DFT results

chlorine-doped CdTe (F-43m) with a dopant concentration of 9.0×10²⁰ atoms/cm³ (6.25% of the tellurium replaced), periodically repeated neutral impurity, at the pure host's r2SCAN+rVV10 lattice constants, SOC not included; TASK on r2SCAN geometries (remark: not checked against measurements); number of conduction electrons per impurity atom: 1
H3PO4-promoted hydrolytic cleavage of the Si–O bond of Si(NH2)2(OH)-OSiH3 (a cluster representing silicon oxynitride) in water, 3 extra explicit H2O, [etchant] = 1 M, associative pathway; ωB97M-V/C-PCM//B3LYP-D4 (remark: this method missed its lab check; probably overstates the barrier, as another protonated group would leave first); ΔG‡(25 °C, largest rise from reactants or any earlier minimum): 61.1 kJ mol⁻¹; log10 of the pseudo-first-order Eyring rate constant per bond in s⁻¹ at 25 °C and 1 mol/L etchant: 2.1
slab of Si(110) whose top-layer atoms are each capped with one H, etch step (*Si)Si(OH)3 + H2O(g) + H2O(g) → *SiH + H2O(g) + Si(OH)4(g) (H2O breaking the last Si-Si back bond, with a second H2O as the proton's relay; once the site has reacted with 2 H2O), computational cell spanning 1.25 nm² in the surface plane; rev-vdW-DF2//r2SCAN+rVV10 (remark: r2SCAN+rVV10 missed its lab check on barriers; a lower path may exist; in some methods the barrier is that of a needless saddle; may include the relief of strain in an etched pit; the relay never takes the proton); reverse barrier height (from an intermediate state): 3.47 eV
cyclo-CH2CH2CH2CH2CH2CH2CH2CH adsorption structure on Rh(100); r2SCAN+rVV10//rev-vdW-DF2 (remark: the same calculation in rev-vdW-DF2 missed its lab check); formation energy referenced to gas-phase CH4 and H2: 5.55 eV
rhombohedral indium gallium zinc oxide in R3m, Sr atom occupying a Zn lattice site, ordered supercell, charge state 0, isotropic average; HSE06 (partly with r2SCAN force constants) + T-matrix and Boltzmann transport (remark: the same calculation in r2SCAN missed its lab check; the real, disordered material conducts heat much less well); κ_lat(300 K) at a defect concentration of 1×10¹⁷ cm⁻³: 24.6 W/(m K); κ_ph (T = 300 K, n_def = 1 × 10¹⁸ cm⁻³): 24.4 W/(m K); lattice thermal conductivity at room temperature for a defect concentration of 1 × 10¹⁹ cm⁻³: 22.7 W/(m K); κ_latt(300 K) at a defect concentration of 1×10²⁰ cm⁻³: 16.8 W/(m K); lattice thermal conductivity κ_L (300 K, 1e21 defects/cm³): 8.78 W/(m K)
CH3OH* → CH2OH* + H* on Cp-precovered Mo(321) (2.4 Cp/nm²), 1.67 nm² of surface per periodic cell; optB88-vdW//rev-vdW-DF2 (remark: the same calculation in rev-vdW-DF2 missed its lab check on clean surfaces' barriers; the layer has a lower arrangement that the search missed; the clean surface's cell may differ in width); coverage-induced shift of the transition-state energy from its clean-surface value, both relative to the gas phase: 0.51 eV
SiO2(101) (α-cristobalite, 4.9 single silanols/nm²), reaction O-SiH2Me* + NH3 → O-SiHMe(NH2)* + H2 (co-reactant's ligand exchange; following O-H* + SiH3Me → O-SiH2Me* + H2; the grafted Si is bonded to one O of the surface), calculated in a cell of 1.63 square nanometers; r2SCAN+rVV10; d(Si–N) of the new bond in the product: 1.74 Å; d(H–O) of the new bond in the product: 1.00 Å
In-Ga-Zn oxide (amorphous, 1:4:1 metal atomic ratio), O atom (bonded to 1 In, 1 Ga and 1 Zn; 2.82 Å from the defect) at an O vacancy holding one H (charge +1; as H on metal; the missing O was bonded to 3 Ga; nearest metals Ga at 1.8 Å, Ga at 2.0 Å, Ga at 2.5 Å, Ga at 3.4 Å and In at 3.6 Å); LAK on r2SCAN geometries (remark: such values missed their lab check; a learned potential made the glass); nuclear quadrupole coupling constant C_Q of ¹⁷O: 5.20 MHz
TiN(111) covered by 2/3 ML O + 1/3 ML OH, both on the N sites that continue the bulk lattice, Cl atom (in Cl5Si2; bonded to Si; one of 5 alike) of the adsorbed product of the step O-H* + Si2Cl6 → O-Si(SiCl3)Cl2* + HCl (SiCl3 = trichlorosilyl), surface concentration Γ = 1.08 nm⁻²; r2SCAN on r2SCAN+rVV10 geometries (remark: an idealized termination; the product may have lower forms); atoms-in-molecules (AIM) charge on Cl in the ground state: -0.73 e; CLS_max − CLS_min for Cl 2p3/2 over like atoms (initial state): 0.39 eV
Ge(100)(2×1) with every dimer capped by SH on one atom and H on the other, the SH groups all on the same side of the row, recoil ejection of H from the surface, outermost H coordinated to 1 S of the surface, one run after a 4.562 eV kick straight out along the normal, lateral cell area 1.28 nm², 0 K; r2SCAN molecular dynamics; force on hydrogen directed back towards the surface at 1.86 fs: 2.20 eV/Å; force on hydrogen directed back towards the surface at 3.95 fs: 3.24 eV/Å; force on hydrogen directed back towards the surface at 6.58 fs: 2.19 eV/Å; force on hydrogen directed back towards the surface at 11.15 fs: 0.76 eV/Å; force on hydrogen directed back towards the surface at 18.01 fs: 0.05 eV/Å
Al2O3 film on the Al0.25Ga0.75N(0001) substrate, O atom (bonded to 2 Al at 1.82 to 1.86 Å and 1 Ga at 2.06 Å; 2.8 Å from the defect's centre; 0.8 Å into the amorphous Al2O3 from the interface at the Ga face (0001) of Al0.25Ga0.75N) at an N vacancy with added F (charge 0; 0.6 Å into the Al0.25Ga0.75N from the interface at the Ga face (0001) of Al0.25Ga0.75N) in a stack; HSE06 ΔSCF (remark: atoms' shifts narrowly missed their lab check; one small model of the interface; the glass has partly ordered); E_B(O 1s, with defect) − E_B(O 1s, same atom without defect): -0.38 eV
monoclinic hafnium oxide in P21/c, Sn atom occupying a Hf lattice site paired with a Ti atom occupying a Hf lattice site, charge +1, spin 1/2, about C1 symmetry, nucleus: Ti with 7 O at 1.89 to 2.24 Å, part of the defect, 2.06 Å from the atom with the most spin; HSE06 (remark: transition-metal guests' couplings missed their lab check; much of the isotropic part may be the PAW potential's error; the orbital term is left out, and may be large); principal titanium-47 hyperfine parameter closest to zero: 2.82 MHz; ⁴⁷Ti principal hyperfine coupling constant (intermediate in magnitude): 3.53 MHz; principal value of A(⁴⁷Ti) with the largest magnitude: 3.73 MHz; core-polarization (CP) term of the ⁴⁷Ti contact hyperfine interaction: -1.88 MHz
tetragonal ZnMgSe2 in P-4m2, Mn interstitial, ordered phase of the alloy; r2SCAN+rVV10 with HSE06 band edges (remark: a lower state may be missing); zero-phonon line (ZPL) for hole capture at q = +1: 1.93 eV; structural relaxation energy after a defect of charge +1 captures a hole: 0.95 eV; ⟨ħω⟩ (h⁺ capture, initial q = +1): 21 meV; lower bound on the electron–phonon coupling strength (Huang–Rhys S) for hole capture at defect charge +1: 45.7; classical barrier height E_b for nonradiative h⁺ capture at q = +1: 0.25 eV; 300 K emission peak width (FWHM) for capture of a VBM hole by the +1 charge state: 0.53 eV
SiHI2/Si-terminated NbSi2(10-12) with an F precoverage of 16.3 nm⁻², 1.53 nm² of surface per periodic cell; rev-vdW-DF2 (remark: this method missed its lab check on clean surfaces; the surface itself rearranges; the layer rearranges into a lower form than its reference; the layer has a lower arrangement that the search missed; may include a further rebuilding of the surface); E_f [HI(g)/SiH4(g)/H2(g) reference]: -2.30 eV
near-interface C_Si–H complex in the SiO2/4H-SiC(11-20) system, depth 0.9 Å in 4H-SiC, interface 1; r2SCAN (remark: one site in one model; shallow levels aren't counted); q(E_F = E_VBM), 4H-SiC: 1 e; q at E_F = E_CBM (4H-SiC): -1 e
the reaction Ru(Me-amd)2(CO)2* → Ru(CH3NC(CH3)NCH2)(Me-amd)(CO)2* + H* on Ru(0001) precovered with 5.7 CO per nm², 1.59 nm² cell, Me-amd: N,N'-dimethylacetamidinate; harmonic transition-state theory on r2SCAN+rVV10//rev-vdW-DF2 (remark: the same calculation in rev-vdW-DF2 missed its lab check on clean surfaces' barriers; may be too fast, as any rise to the separated fragments isn't counted); log10 of the rate constant of the forward reaction in s⁻¹ at 200 °C: 7.4; log10 of the rate constant of the forward reaction in s⁻¹ at 300 °C: 8.4; log10 of the rate constant of the forward reaction in s⁻¹ at 400 °C: 9.1; log₁₀ of the reaction probability per gas-surface collision at 300 °C, without blocking by the layer: 0.0